Calculated properties

DFT-r2SCAN run on Ag3CuIn8 (C222), -1.5% biaxial strain in the (001) plane (remark: doubtful) finished: density of states within about 0.4 eV of the Fermi energy = 0.292 states/eV per atom, strain energy = 5.153 meV atom⁻¹
DFT-PBE run on rhombohedral AlB2P3 (No. 155) finished: density of states within about 0.4 eV of the Fermi energy = 0.313 states/eV per atom